Calculated properties

DFT-PBEsol run on IrPbLiH₆ in F4̄3m, cubic (remark: without LO-TO splitting) finished: ω_max(Γ) = 1981 cm^-1
PET-OMat-S (machine-learned potential) run on AuGeBi in P3m1, trigonal (remark: doubtful: it relaxed to a cell whose proportions differ from the given one's by over 8%) finished: formation energy from the elements = 0.05 eV per atom